Calculated properties

Crystal & Space group & System & Method & Result \\
\hline
Cu4YZn8 & I4/mmm & - & DFT-r2SCAN & shear modulus G 41 GPa; Young's modulus E 109 GPa \\
tetragonal BaO2 & - & (100) facet, on: cation & DFT-r2SCAN & E_ads (H2O, metal/metalloid ion site) -1.03 eV; E_ads (NH3, metal/metalloid ion site) -0.72 eV; cation-site adsorption energy of H2O relative to that of NH3 -0.31 eV \\
LiRuSn4 & I4/mcm & - & r²SCAN+rVV10 & particle elongation (Gibbs–Wulff construction) 1; Wulff shape flatness 1.27; fractional area of the dominant set of symmetry-equivalent faces on the Wulff polyhedron 19 %; area-averaged γ of the equilibrium crystal shape (ECS) 1.05 J m-2; formation energy of a 5 nm nanoparticle -0.094 eV/atom; sphericity of the equilibrium crystal shape 0.97 \\
GeO4Ti & Cmmm & - & an optimally tuned hybrid (PBE-based) & tuned fraction of short-range exact exchange 24.5 %; position variance ⟨r²⟩ − ⟨r⟩² of the tuning Wannier function 0.91 Å² \\
Au12Bi16GaLa11 & P-4 & - & DFT-PBEsol & bulk modulus B_0 72 GPa \\
In9Mg11Rh4 & Cmmm & (110) facet, slab: large & DFT-r2SCAN & r²SCAN adsorption energy of Cl -2.47 eV; E_ads of OH (r2SCAN) -2.05 eV; r2SCAN adsorption energy of Cl relative to that of OH -0.42 eV \\
RuRh7 & Fm-3m & - & DFT-r2SCAN & density ρ 12.46 g/cm3; energy above the lowest-energy combination of other phases 23 meV atom⁻¹; cohesion energy 5.53 eV/atom; electronic DOS g(E_F) 1.26 per eV per atom \\
AsCaI & P2_1/m & (001) facet & DFT-r2SCAN & γ_surf 0.04 J m-2 \\